| formula | symmetry | system | theory | mean nearest-neighbor separation [Å] | height difference between the highest and lowest nuclei in the film [Å] | shortest interatomic contact [Å] |
|---|---|---|---|---|---|---|
| η-AuSn4 | Ccce | (001) surface, 10.0 Å film | PBE | 2.827 | 8.927 | 2.769 |